Experiment gives Cu2HgI4 (I-42m) a density of 6.116 g/cm³ (tetragonal (red)).
Q: What does PBE give for beta-Cu2HgI4 (I-42m)?
A: The density ρ is 5.67 g/cc, the energy above the convex hull of competing phases is -7 meV per atom and the cohesive energy is 2.01 eV atom⁻¹.